DFT results

With r²SCAN with HSE06 band edges, we obtain for a Eu atom occupying a Li lattice site (EuLi) in Li$_{8}$N$_{2}$Te [I4$_{1}$md] (site 8b at 0 0.15 0.18, in the growth that favours it most) a defect formation energy ΔH$_{D}$,q (q = +2, E$_{F}$ = E$_{V}$) of -1.10 eV, a defect formation energy ΔH$_{D}$,q (q = +1, E$_{F}$ = E$_{V}$) of -0.17 eV and a defect formation energy ΔH$_{D}$,q (q = 0, E$_{F}$ = E$_{V}$) of 2.96 eV.
With r²SCAN+rVV10 with HSE06 band edges, we obtain for Br vacancy in Cs2Rb3Br5 [C2/m] (site 2d at 0 0.5 0.5, in the growth that favours it most) a defect formation energy ΔH$_{D}$,q (q = +1, E$_{F}$ = E$_{V}$) of -4.54 eV, a defect formation energy ΔH$_{D}$,q (q = 0, E$_{F}$ = E$_{V}$) of 0.08 eV and a defect formation energy ΔH$_{D}$,q (q = -1, E$_{F}$ = E$_{V}$) of 5.31 eV.
With r²SCAN with HSE06 band edges, we obtain for a Ba vacancy (VBa) in Ba$_{2}$InO$_{3}$F [P4/nmm] (site 2c at 0.25 0.25 0.38, in the growth that favours it most) (remark: further charges may be stable) a defect formation energy ΔH$_{D}$,q (q = +2, E$_{F}$ = E$_{V}$) of 4.26 eV, a defect formation energy ΔH$_{D}$,q (q = -1, E$_{F}$ = E$_{V}$) of 3.81 eV and a defect formation energy ΔH$_{D}$,q (q = -2, E$_{F}$ = E$_{V}$) of 4.58 eV.
With r²SCAN+rVV10 with HSE06 band edges, we obtain for a Ni atom occupying a Mg lattice site (NiMg) in BaCaMgSbP [Cmc2$_{1}$] (in the growth that favours it most) a defect formation energy ΔH$_{D}$,q (q = +3, E$_{F}$ = E$_{V}$) of 1.97 eV, a defect formation energy ΔH$_{D}$,q (q = +2, E$_{F}$ = E$_{V}$) of 1.70 eV, a defect formation energy ΔH$_{D}$,q (q = +1, E$_{F}$ = E$_{V}$) of 1.46 eV, a defect formation energy ΔH$_{D}$,q (q = 0, E$_{F}$ = E$_{V}$) of 1.52 eV, a defect formation energy ΔH$_{D}$,q (q = -1, E$_{F}$ = E$_{V}$) of 2.28 eV and a defect formation energy ΔH$_{D}$,q (q = -2, E$_{F}$ = E$_{V}$) of 3.74 eV.
Calculations on B vacancy in Na2B12I12 [P-1] (site 2i at 0.31 0.52 0.04, in equilibrium with the phases into which the crystal would decompose) with r²SCAN+rVV10 with HSE06 band edges yield a defect formation energy ΔH$_{D}$,q (q = +2, E$_{F}$ = E$_{V}$) of 3.56 eV, a defect formation energy ΔH$_{D}$,q (q = +1, E$_{F}$ = E$_{V}$) of 3.29 eV, a defect formation energy ΔH$_{D}$,q (q = 0, E$_{F}$ = E$_{V}$) of 3.89 eV, a defect formation energy ΔH$_{D}$,q (q = -1, E$_{F}$ = E$_{V}$) of 5.23 eV, a defect formation energy ΔH$_{D}$,q (q = -2, E$_{F}$ = E$_{V}$) of 8.12 eV and a defect formation energy ΔH$_{D}$,q (q = -3, E$_{F}$ = E$_{V}$) of 11.45 eV.
Calculations on a Tm atom occupying a Ca lattice site (TmCa) in Ba$_{2}$CaWO$_{6}$ [I4/m] (in the growth that favours it most) with r²SCAN with HSE06 band edges (remark: further charges may be stable) yield a defect formation energy ΔH$_{D}$,q (q = +1, E$_{F}$ = E$_{V}$) of -3.95 eV and a defect formation energy ΔH$_{D}$,q (q = 0, E$_{F}$ = E$_{V}$) of 0.01 eV.
Calculations on a P vacancy (VP) in CuSi$_{2}$P$_{3}$ [Cc] (site 4a at 0.12 0.08 0.37, in the growth that favours it most) with r²SCAN with HSE06 band edges (remark: further charges may be stable) yield a defect formation energy ΔH$_{D}$,q (q = -1, E$_{F}$ = E$_{V}$) of 2.77 eV.
With r²SCAN+rVV10 with HSE06 band edges, we obtain for a Hg-on-Mg antisite defect (HgMg) in Mg$_{2}$HgTe$_{3}$ [Cc] (site 4a at 0 0.08 0, in the growth that favours it most) (remark: further charges may be stable) a defect formation energy ΔH$_{D}$,q (q = +2, E$_{F}$ = E$_{V}$) of -0.08 eV and a defect formation energy ΔH$_{D}$,q (q = 0, E$_{F}$ = E$_{V}$) of -0.01 eV.
Calculations on Mg on Cu's site in CuZn2InSe4 [I-42m] (in the growth that favours it most) with r²SCAN with HSE06 band edges yield a defect formation energy ΔH$_{D}$,q (q = +1, E$_{F}$ = E$_{V}$) of -0.62 eV and a defect formation energy ΔH$_{D}$,q (q = 0, E$_{F}$ = E$_{V}$) of 0.80 eV.
With r²SCAN with HSE06 band edges, we obtain for a P atom occupying a N lattice site (PN) in AlN [P4$_{2}$/mnm] (in the growth that favours it most) (remark: further charges may be stable) a defect formation energy ΔH$_{D}$,q (q = +2, E$_{F}$ = E$_{V}$) of 1.32 eV, a defect formation energy ΔH$_{D}$,q (q = +1, E$_{F}$ = E$_{V}$) of 1.65 eV, a defect formation energy ΔH$_{D}$,q (q = 0, E$_{F}$ = E$_{V}$) of 2.85 eV and a defect formation energy ΔH$_{D}$,q (q = -1, E$_{F}$ = E$_{V}$) of 8.61 eV.
With r²SCAN+rVV10 with HSE06 band edges, we obtain for a Re atom occupying a Mo lattice site (ReMo) in 2H-MoSe$_{2}$ (in the growth that favours it most) a defect formation energy ΔH$_{D}$,q (q = +1, E$_{F}$ = E$_{V}$) of -0.07 eV, a defect formation energy ΔH$_{D}$,q (q = 0, E$_{F}$ = E$_{V}$) of 0.97 eV and a defect formation energy ΔH$_{D}$,q (q = -1, E$_{F}$ = E$_{V}$) of 2.31 eV.
With r²SCAN+rVV10 with HSE06 band edges, we obtain for Al vacancy in AuAlSe2 [Ibam] (in the growth that favours it most) a defect formation energy ΔH$_{D}$,q (q = 0, E$_{F}$ = E$_{V}$) of 2.41 eV, a defect formation energy ΔH$_{D}$,q (q = -1, E$_{F}$ = E$_{V}$) of 2.47 eV, a defect formation energy ΔH$_{D}$,q (q = -2, E$_{F}$ = E$_{V}$) of 2.97 eV and a defect formation energy ΔH$_{D}$,q (q = -3, E$_{F}$ = E$_{V}$) of 4.15 eV.